Se (R-3) by LDA (remark: doubtful: it includes the strain energy of another functional's geometry) -> energy per atom referenced to the P3221 structure 43.43 meV per atom